Computed values

theta-Al₂O₃, defect pair of the Al vacancy and a N-on-O substitution, charge -3, spin 1/2, on the Al site with 4 O at a mean 1.77 Å and the O site with 3 Al at a mean 1.83 Å, about Cs symmetry, nucleus: Al with 5 O at 1.87 to 2.06 Å and 1 N at 1.92 Å, 1.92 Å from the atom with the most spin, mean of 2 alike by PBEsol on HSE06 geometries (remark: the isotropic part lacks core polarization) => ²⁷Al isotropic hyperfine coupling constant -29.6 MHz, axial part b of the aluminum-27 hyperfine interaction (A∥ = A_iso + 2b) 2.18 MHz